When the Sn11PdBa4O16 (001) surface (Pm) is calculated with r2SCAN, the surface energy is 0.36 J/m2. We ran HSE06 on Ag2GaAlS4 (I-4) and found that its theoretical least direct gap is 2.74 eV and its theoretical band gap with spin-orbit coupling is 2.73 eV. When FeBi (P63/mmc) is calculated with r2SCAN, the energy of the cheapest swap of two unlike atoms is 1.27 eV. We ran r2SCAN on Ru3Ni3Ce2B4 (P6/mmm) and found that its shear modulus is 104 GPa and its Young's modulus is 266 GPa.